Calculated properties

crystal & symmetry & case & functional & calculated band gap Eg [eV] \\
\hline
La2AgCu & Pmn21, orthorhombic & (100) surface plane, 4.7 Å thick & BLYP & 0.00 \\